ωB97X-D3(BJ) predicts that the vapor-phase oxidative addition (OA) step MoI₄ + N₂H₄ → Mo(NH₂)₂I₄ (remark: spin-contaminated) has a S(TS) − ΣS(isolated starting reactants) at 298 K and 1 bar for step 1 of 2 on the singlet path of -171.0 J/(mol K) and a zero-point energy contribution to the transition-state enthalpy relative to the separated reactants (singlet pathway, step 1 of 2) of 8.0 kJ mol⁻¹. ωB97X-D3(BJ) predicts that the exchange reaction MoO₂I₂(g) + TiCl₄(g) → MoO₂ClI(g) + TiCl₃I(g) has a S(TS) − ΣS(isolated starting reactants) at 298 K and 1 bar for step 1 of 2 on the singlet path of -175.4 J/(mol K) and a zero-point energy contribution to the transition-state enthalpy relative to the separated reactants (singlet pathway, step 1 of 2) of 1.8 kJ mol⁻¹. ωB97X-D3(BJ) predicts that Ir(acac)(cod) + SiHCl₃ → Ir(SiCl₃)(cod) + Hacac (gas phase) (Hacac: acetylacetone (enol), acac: acetylacetonate, cod: 1,5-cyclooctadiene) has a S(TS) − ΣS(isolated starting reactants) at 298 K and 1 bar for step 2 of 2 on the singlet path of -173.5 J/(mol K) and a zero-point energy contribution to the transition-state enthalpy relative to the separated reactants (singlet pathway, step 2 of 2) of -1.7 kJ mol⁻¹.